tetragonal PbTiO3 (P4mm), Mn on Ti's site | HSE06 | distance from the Mn atom to its nearest neighbour, O (charge 0): 1.72 Å | displacement of the Mn atom from the lattice site (charge 0): 0.15 Å | distance from the Mn atom to its nearest neighbour, O (charge -1): 1.95 Å | displacement of the Mn atom from the lattice site (charge -1): 0.04 Å | distance from the Mn atom to its nearest neighbour, O (charge -2): 2.01 Å | displacement of the Mn atom from the lattice site (charge -2): 0.17 Å